DFT results

Formula  Space group  Case  Method  Result
Ni3GeO6  R3  gap: HSE06, wavelength: 589, thickness: 500  r2SCAN+U with independent particles and HSE06's gap  variation of the optical absorption onset with polarisation 0.02 eV; α(589 nm) 0.00 per μm; theoretical maximum solar cell efficiency for a film 500 nm thick 17.6 %; IPA optical dielectric constant 7.25
cubic BAs  -  -  r2SCAN with independent particles and G0W0's gap  variation of the optical absorption onset with polarisation 0.00 eV; IPA optical dielectric constant 8.28; theoretical maximum solar cell efficiency for a film 500 nm thick 0.0 %; α(589 nm) 0.00 per μm